According to DFT-PBEsol, the (110) facet of NiAgCu2 (space group P4mm, tetragonal) (7.6 Å film) has a vacuum work function of 4.71 eV.
According to DFT-PBEsol, the (0001) facet of gallium (space group R-3m, rhombohedral) (6.1 Å film) (remark: doubtful) has a vacuum work function of 4.12 eV. Experimentally, Ga (Cmce) has a work function of 4.19 eV.